{"compound": "copper dialuminide", "space_group": "No. 140", "system": "unsupported 4.8-nm-thick nanosheet with (110) faces, made, atomic layers: 45, termination: Al on both faces, as-cut spacing to next Al layer: 1.35 Å, temperature: 300 K, transport direction: [001], projection: atomic spheres", "method": "r²SCAN", "layer-resolved ballistic conductance fraction (layer 19 from the top, Cu plane) [%]": 5.0, "layer-resolved ballistic conductance fraction (layer 20 from the top, Al plane) [%]": 1.0, "layer-resolved ballistic conductance fraction (layer 21 from the top, Al plane) [%]": 2.0, "layer-resolved ballistic conductance fraction (layer 22 from the top, Al plane) [%]": 1.0, "layer-resolved ballistic conductance fraction (layer 23 from the top, Cu plane) [%]": 5.0, "layer-resolved ballistic conductance fraction (layer 24 from the top, Al plane) [%]": 1.0}
{"compound": "the reaction CHCCHCCHC* → CHCCHCCH* + C* on Rh(100)", "method": "harmonic transition-state theory on rev-vdW-DF2", "remark": "this method missed its lab check on barriers; the barrier may be too low, as DFT didn't follow the whole path", "log₁₀ of the forward rate constant kf (s⁻¹) at 200 °C": 3.3, "log₁₀ of the forward rate constant kf (s⁻¹) at 300 °C": 5.0, "log₁₀ of the forward rate constant kf (s⁻¹) at 400 °C": 6.2, "log10 of the reverse rate coefficient in s⁻¹ per surface site at 300 °C, for unit coverages of the reacting species": 2.2}
{"compound": "a-In-Ga-O (cation ratio In:Ga = 3:1)", "system": "O atom (bonded to 4 In; 3.44 Å from the defect) at an O vacancy (charge 0; the missing O was bonded to 4 In; nearest metals In at 1.7 Å, In at 2.3 Å, In at 2.6 Å, In at 2.7 Å and Ga at 2.9 Å)", "method": "r²SCAN", "remark": "such values missed their lab check; a learned potential made the glass; it may ionize in a larger cell", "¹⁷O QCC (C_Q) [MHz]": -2.95, "quadrupole asymmetry parameter η": 0.79}
{"compound": "bare Mo(110)", "system": "one impact of a neutral 50 eV Ar atom, incident at 75° from the normal, on a line that passes 1.83 Å from Mo at the top and 1.43 Å from Mo at the top, slab at 0 K, at the moment of the greatest force on the projectile", "method": "r²SCAN molecular dynamics", "remark": "one trajectory, not a mean", "force on the bombarding species [eV/Å]": 12.3, "nearest-neighbour projectile–Mo separation dNN [Å]": 1.98, "projectile depth d below the host's uppermost atom (d < 0 above it) [Å]": -1.74, "projectile kinetic energy [eV]": 45.68}
{"compound": "Ge(100)-2×1 with the dangling bond of every dimer atom saturated by one H", "system": "etch step (*Ge)2(*GeH)GeCl + HCl(g) → (*Ge)2GeCl2 + *GeH2 (HCl breaking the Ge-Ge dimer bond), cell area 1.28 nm²", "method": "HSE06-D3(BJ)//r²SCAN+rVV10 with a ωB97M-V cluster correction", "remark": "not checked against measurements", "adsorption energy ΔE_ads of the unreacted species (more negative = more strongly bound) [eV]": -0.24, "ΔE_rxn from isolated reactants to product [eV]": -0.12}
{"compound": "rhombohedral lanthanum aluminium oxide", "space_group": "No. 167", "system": "H_i-H_i, charge 0, atom: O with 2 Al at 1.91 Å and 4 La at 2.45 to 3.10 Å, 2.1 Å from the defect", "method": "r²SCAN ΔSCF", "remark": "such values missed their lab check", "binding-energy shift of the O 1s photoemission peak from its position in the defect-free material [eV]": -0.22, "O 1s BE shift due to initial-state effects, relative to the perfect lattice [eV]": -0.17, "core-hole screening component of the oxygen 1s XPS chemical shift vs. the defect-free crystal [eV]": -0.05}
{"compound": "N2O on the chlorinated monoclinic HfO2 (-111) surface (Cl: 2.3 terminal, 6.9 bridging per nm²)", "system": "molecular adsorption, coverage 0.76 nm⁻²", "method": "ωB97M-V//r²SCAN+rVV10", "remark": "not checked against measurements", "adsorption energy (negative if bound) [eV]": -0.26}
{"compound": "V_O defect in the vicinity of the interface between a-Al2O3 and the (11-20) surface of ZnO", "system": "layer: amorphous Al2O3, distance from interface 2: 2.3 Å, bonded atoms: 3 Al", "method": "HISS", "remark": "one site in one model; a nearby site is lower; a lower state of another sort isn't counted; not converged with the cell's size; a lower structure may be missing; the same calculation in HSE06 missed its lab check", "U_eff = E(q+1) + E(q−1) − 2E(q) at q = +1 [eV]": 0.80}
{"compound": "diamond cubic elemental silicon", "system": "Te_Si-B_Si, net spin moment: 0 μB for charge +1, 1 μB for charge 0", "method": "HSE", "remark": "depends on the cell's size", "configuration-coordinate difference ΔQ between the q = +1 and q = 0 equilibrium geometries [amu^½ Å]": 0.36, "largest single-atom relaxation between charge states +1 and 0 [Å]": 0.03}
{"compound": "wurtzite GaN", "space_group": "P63mc", "system": "Ca on Ga's site next to Mn on Ga's site, charge -1, spin 2, about Cs symmetry, nucleus: Ga with 4 N at 1.92 to 1.96 Å, 3.21 Å from the atom with the most spin, mean of 2 alike", "method": "PBEsol on HSE06 geometries", "⁶⁹Ga nuclear quadrupole coupling eQV_zz/h [MHz]": -4.47, "N↑ − N↓ in the atom's Voronoi cell [electrons]": 0.016}
{"compound": "cubic yttrium sesquioxide", "system": "V_O-Al_Y, charge +2, on the Y site with 6 O at 2.25 to 2.33 Å, atom: Al with 4 O at 1.82 to 1.85 Å, part of the defect", "method": "r²SCAN", "ground-state q_Bader(Al) [e]": 2.46}
{"compound": "interstitial Co in amorphous GeS2", "system": "q = +3, midgap Fermi level, mean over the most stable site in each supercell", "method": "r²SCAN+rVV10 on r²SCAN geometries", "remark": "not checked against measurements; a learned potential made the glass; the guest binds to a flaw of the glass in some cells; charge or spin leaves the guest in some cells", "solution energy relative to bulk Co [eV]": 3.12, "solution energy (atomic Co reference) [eV]": -1.77}
{"compound": "SbCl3·THF(g) → SbCl3(g) + THF(g)", "system": "thf: tetrahydrofuran", "method": "PBE0-D3(BJ)//ωB97X-D3(BJ)", "remark": "not checked against measurements", "BDE at 0 K [eV]": 0.45}
{"compound": "MoSi2", "space_group": "I4/mmm", "system": "Sb on Mo's site, rich limits set by the pure elements or spontaneous vacancies, ignoring other compounds", "method": "PBEsol on r²SCAN geometries", "remark": "not checked against measurements; may not be converged with the cell's size", "dissolution energy of Sb from bulk Sb (Mo-rich) [eV]": 6.91, "dissolution energy of Sb from bulk Sb (Si-rich) [eV]": 5.10}
{"compound": "aqueous half-reaction [WOF5(OH)]²⁻ + H⁺ + e⁻ ⇌ [WOF5]²⁻ + H2O", "method": "r²SCAN-D4/SMD//B3LYP-D4 with no outer waters", "remark": "the same calculation in ωB97M-V/SMD missed its lab check; the method's mean absolute error on like measurements is 0.26 V", "standard reduction potential vs. SHE [V]": -0.08}
{"compound": "clean (111) surface of palladium", "system": "C atom (in C2H5; bonded to 2 H and C, and to Pd of the surface) of the adsorbed product of the step ZnEt2 → ZnEt* + Et*, at a coverage of 0.95/nm²", "method": "r²SCAN ΔSCF on r²SCAN+rVV10 geometries", "remark": "not checked against measurements; the product may have lower forms", "C 1s CLS (reference: C bonded to 3 H and C in gas-phase Et2Zn, work function φ of the adsorbate-free surface added) [eV]": -1.98, "initial-state part of the C 1s shift (relative to C bonded to 3 H and C in gaseous ZnEt2, after adding the adsorbate-free surface's work function) [eV]": 1.72, "final-state (screening) part of the C 1s shift (relative to C bonded to 3 H and C in gaseous ZnEt2, after adding the adsorbate-free surface's work function) [eV]": -3.70}
{"compound": "argutite (germanium(IV) oxide)", "system": "point defect As_Ge, charge 0, spin 1/2, about D2h symmetry, nucleus: O with 3 Ge at 1.88 to 1.89 Å, 4.35 Å from the atom with the most spin, mean of 2 alike", "method": "r²SCAN on HSE06 geometries", "remark": "this charge is never the stable one; in a test radical the isotropic part was over 25% off the all-electron value", "¹⁷O Fermi contact term [MHz]": -20.6, "¹⁷O anisotropic hfi parameter (A∥ − a)/2 [MHz]": -1.90}
{"compound": "Be and Zr co-doped wurtzite AlN (8.33% and 8.33% of cation sites, respectively)", "system": "unstressed, one Al40Be4Zr4N48 SQS, +P to −P along the lowest unconstrained path located, 48 f.u. switched", "method": "r²SCAN+rVV10", "remark": "not checked against measurements", "energy barrier to polarisation reversal, ΔEb [meV per formula unit]": 75.2}
{"compound": "reaction of HOCl with GeH2(OH)(GeH3) in water to give HCl and GeH2(OH)(OGeH3)", "system": "in pure water, 1 M undissociated molecules, continuum solvation only", "method": "DLPNO-CCSD(T)/CBS//B3LYP-D4 plus ωB97M-V/SMD solvation", "remark": "checked against only a few measurements", "ΔG at 25 °C [kJ/mol]": -287.5}
{"compound": "bixbyite diindium trioxide", "space_group": "No. 206", "system": "Ti_In-C_O, most stable geometry for each charge state", "method": "DD-r²SCAN", "remark": "not checked against measurements", "lowest eigenvalue of the elastic dipole tensor in charge state +1, with the Fermi level at the VBM (positive for lattice expansion) [eV]": -7.5, "elastic dipole tensor, middle principal component, q = +1, EF at VBM, positive if the defect expands the lattice [eV]": -2.7, "largest principal value of the elastic dipole tensor in charge state +1 with the Fermi level at the VBM (positive for lattice expansion) [eV]": 0.8}
{"compound": "clean (111) surface of platinum", "system": "C atom (bonded to 2 O and C) of intact adsorbed acetic acid, at a coverage of 0.94/nm²", "method": "RPBE ΔSCF on r²SCAN+rVV10 geometries", "C 1s BE (vs. EF, one-point calibration to experiment) [eV]": 287.53}
{"compound": "bare Ni(111)", "system": "ordered monolayer of the thiol C6HF5S (R-SH → RS* + ½ H2, R = pentafluorophenyl), 2.75 molecules per nm², 1 per cell", "method": "rev-vdW-DF2", "remark": "this kind of calculation missed its lab check; a lower structure may have been missed", "monolayer thickness (top atom of the uncoated surface to top atom of the molecules, excluding H) [Å]": 5.5}
{"compound": "hafnium(IV) sulfide", "space_group": "No. 164", "system": "1T polytype, pulled in tension in the [0001] direction, other stresses relaxed", "method": "r²SCAN+rVV10", "elastic strain energy per atom under a tensile strain of 12.5% [meV per atom]": 19.5, "elastic strain energy per atom under a tensile strain of 15% [meV per atom]": 24.4}
{"compound": "wurtzite beryllium monoxide", "system": "interstitial calcium diffusion, path: the lowest for long-range travel within one plane, charge +2", "method": "r²SCAN", "remark": "depends on the cell's size; not checked against measurements", "activation energy for migration [eV]": 1.93, "migration volume ΔVm = ∂Em/∂P [Å³]": 0.0, "strain derivative of the migration barrier for biaxial strain in the (001) plane (tensile positive) [meV/%]": 211, "lower limit over orientations of the slope of hopping barrier versus tensile strain, uniaxial loading along [100] [meV/%]": 70, "maximum strain derivative of the migration barrier over orientations, uniaxial stress along [100] (tensile strain positive) [meV/%]": 85}